Computed values

With rev-vdW-DF2 on r2SCAN+rVV10 geometries, we obtain for the reaction Si-O + NH3 → Si-NH2 + H-O of one molecule with one Si-O bond in amorphous SiOₓ with x = 1.75 (modelled as Si40O70) (at one 1.63 Å bond picked for a low transition state, with the attacked Si bonded to 4 O, and the leaving O to 2 Si at an angle of 137° to the bond) (remark: not checked against measurements; the glass is a bond-switching model) a reactant complex energy with respect to the isolated molecule and the empty glass of -0.63 eV.
Calculations on the reaction Si-Si + H2O → Si-OH + H-Si of one molecule with one Si-Si bond in a-Si:H with 10 at.% H (H12Si108 model) (reaction at one typical bond 2.34 Å long, with 4 Si around the attacked silicon and 4 Si around the outgoing one, whose remaining bonds lie 106°, 106° and 109° from the reacting bond) with rev-vdW-DF2 on r2SCAN+rVV10 geometries (remark: not checked against measurements; a learned potential made the glass; some cells of the glass have a lower form) yield a reactant complex energy with respect to the isolated molecule and the empty glass of 1.04 eV.
With PBE0-D3(BJ) on r2SCAN+rVV10 geometries, we obtain for the reaction Al-O + NH3 → Al-NH2 + H-O of one molecule with one Al-O bond in a-Al2O3 (reaction at one typical 1.91 Å bond, where the attacked Al has 5 O ligands and the departing O binds 4 Al at 91°, 92° and 156° to that bond) (remark: not checked against measurements; a learned potential made the glass; other bonds change too; the search is unsure in glasses with a metal; the starting state may be no true minimum) a reactant complex energy with respect to the isolated molecule and the empty glass of 0.58 eV.
With rev-vdW-DF2 on r2SCAN+rVV10 geometries, we obtain for the reaction Hf-O + H2O → Hf-OH + H-O of one molecule with one Hf-O bond in a-HfAl2O5 (reaction at one typical 2 Å bond, where the attacked Hf has 7 O ligands and the departing O binds 1 Al and 2 Hf at 103° and 121° to that bond) (remark: not checked against measurements; a learned potential made the glass; the search is unsure in glasses with a metal) a reactant complex energy with respect to the isolated molecule and the empty glass of 0.23 eV.